Calculations on Al substituting for Ga in TiNbGaC (P63mc) (12.5% Al) with v2-sregTM yield a density of states N(E) averaged over approximately EF ± 0.4 eV of 0.340 states/eV per atom.
Calculations on neutral Si_Ru (site 1 of 3) in Ta2Ru3Si2 (R3m) (28-atom cell) with DD-r²SCANH yield a calculated widest band gap in the vicinity of the Fermi level of 0.521 eV and a calculated HOMO-LUMO energy gap ΔEHL of 0.000 eV.
With HISS, we obtain for O substituting for F in SrMoF6 (R-3) (4.17% O) a total magnetic moment per cell of 7 μ_B and a maximum site-projected spin moment of 1.303 μ_B.
Calculations on Se substituting for Te in Sb3Te2 (R-3m) (1 in 26) with PBEsol yield a ΔE_sub of -0.16 eV.
Calculations on Bi3InS6 (Cmc2_1) with DD-RSH-CAM yield a calculated widest band gap in the vicinity of the Fermi level of 2.143 eV and a calculated HOMO-LUMO energy gap ΔEHL of 2.143 eV.
Calculations on LaFeO3 (Imma) with PBEsol+DMFT yield a long-time d-shell moment in the paramagnet (maximum over sites) of 4.640 μ_B and a max. instantaneous d moment of 4.672 μ_B.
Calculations on the (010) surface of HgZnS2 (Pmc21) (20.7 Å film) with PBEsol yield a conduction band minimum below the vacuum level of 4.82 eV.
Experiment gives AgCl (Fm-3m) an ionisation energy of 6 eV (photoemission threshold). Calculations on the (11-20) surface of AgCl (R3m) (8.4 Å film) with HSE12 yield an ionization energy of 7.74 eV.
Calculations on the (10-10) facet of Zr2TiAl3 (P6_3/mmc) (4.7 Å film) with EAM (force field) yield a surface energy γ of 1.19 J m-2.
With r²SCAN+SOC, we obtain for Ta2Mn (I4/mmm) a density of states N(E) averaged over approximately EF ± 0.2 eV of 0.350 states/eV per atom.
Calculations on the (010) facet of VAlO3 (P2_1/m) (12.2 Å film) with HSE06 (remark: not the ground state) yield an ionization energy of 5.27 eV.
Calculations on neutral Zr_Ca in CaY2ZrP4 (P2/m) (32-atom cell) with r²SCAN+D3(BJ) yield a density of states N(E) averaged over approximately EF ± 0.4 eV of 0.168 states/eV per atom.